Calculated properties

[DFT (PBEsol)] AuSn2Bi (R-3m): formation energy per atom = 0.00 eV/atom
[r2SCAN+D3(BJ)] Sn3Hf2Te10 (C2/m): formation energy per atom = -0.45 eV/atom
[SevenNet-l3i5 (machine-learned potential)] VBiSe4 (Pnna): formation energy per atom = -0.28 eV/atom
[TPSS] MoAu2 (P6/mmm) (remark: doubtful: it includes the strain energy of another functional's geometry): formation energy per atom = 0.34 eV/atom